AgCoO2 in P63/mmc; r2SCAN+U; ρ: 7.57 g cm⁻³; energy relative to the most stable decomposition products: -85 meV atom⁻¹
Fe5Co2Si in Fm-3m; r2SCAN meta-GGA; total magnetic moment per atom: 2.02 μB per atom
Cu2CdSiS4 in I-42m; r2SCAN+rVV10; total magnetic moment per atom: 0.00 μB per atom
LiAlSiO4 in C2221; HSE06 hybrid DFT; computed direct band gap: 7.01 eV
Ba2Sr2As2Te in P63/mmc; r2SCAN+rVV10; formation energy: -1.53 eV atom⁻¹
Ta2ReCo in Fm-3m; r2SCAN meta-GGA; B0: 250 GPa
YAuIn in P-62m; r2SCAN meta-GGA; G: 45 GPa; elastic modulus (E): 116 GPa
NH3SO2 in C2; r2SCAN+D4; ρ: 1.91 g cm⁻³; energy relative to the most stable decomposition products: 141 meV atom⁻¹
LiSrAlF6 in P6322; r2SCAN meta-GGA; total magnetic moment per atom: 0.00 μB per atom
CeMg3Al5 in Imma; DFT (PBE); total magnetic moment per atom: 0.00 μB per atom
CuMn3Cl8 in C2/m; r2SCAN+U+rVV10; average volume per atom: 21.3 Å³ per atom
K4MnO3I2 in P21/m; r2SCAN+rVV10; formation energy: -1.85 eV atom⁻¹
TbHf3Ni4 in Pmm2; r2SCAN meta-GGA; average volume per atom: 16.8 Å³ per atom
LaFe2Si2 in I4/mmm, non-spin-polarized; r2SCAN meta-GGA; B0: 115 GPa
Fe3Ni20B6 in Fm-3m; r2SCAN meta-GGA; ρ: 8.37 g cm⁻³; energy relative to the most stable decomposition products: -8 meV atom⁻¹; cohesive energy: 5.21 eV atom⁻¹; electronic DOS g(EF): 0.53 per eV per atom
ThMnCuSi2 in P42/mmc; r2SCAN meta-GGA; total magnetic moment per atom: 0.66 μB per atom
KCuMnS3 in Cmcm; r2SCAN meta-GGA; average volume per atom: 20.0 Å³ per atom
K2PdBr2F2 in Cmmm; r2SCAN+rVV10; average volume per atom: 23.2 Å³ per atom
Rb2CdO2 in Pbcn; r2SCAN+rVV10; total magnetic moment per atom: 0.00 μB per atom
ordered Cs0.8K0.2F in R-3m; PBEsol, Reuss's bound at 300 K; PBEsol-calculated K_Reuss at 300 K: 22 GPa
Tl2ReCl6 in Fm-3m; r2SCAN+rVV10; average volume per atom: 25.6 Å³ per atom
CaCN2 in R-3m; HSE06 hybrid DFT; computed E_gap: 4.82 eV
LiH4BO4 in I-4; GW (G₀W₀@r2SCAN); computed E_gap: 9.20 eV
KBaCo2O6 in Pmc21; r2SCAN meta-GGA; total magnetic moment per atom: 0.00 μB per atom